initially bare monoclinic ZrO2(-111), after replacing 10.5 O per nm² by S (1.33 nm² cell) was studied in r2SCAN+rVV10 (remark: a rebuilt layer, which a real surface needn't reach; from a provisional projection), where its mean S-Zr ICOHP (added S bonded to 3 Zr) equals -3.61 eV and its mean S-Zr bond order ICOBI (added S bonded to 3 Zr) equals 0.67.